DFT results

r2SCAN meta-GGA predicts that interstitial He (Heᵢ) in Hf₉C₄N₆ [C2/c, No. 15] has a binding energy of an extra helium atom to the host lattice of -0.65 eV, a partial atomic volume of a single added He atom of 1.6 Å3 and a change in the cell's net magnetic moment due to a single helium interstitial of 0.00 μB.
r2SCAN meta-GGA gives the (10-11) surface of SnGeTeS [P63mc] a surface energy σ of 0.26 J m⁻².